V_O in a-InGaZnO$_4$ (cooling rate 3 K/ps), realization no. 2 of the 168-atom cell
functional: HISS
remark: a learned potential made the glass; not checked against measurements; corrected for the glass's own relaxation
long-range migration barrier from the deepest site (charge +2): 1.90 eV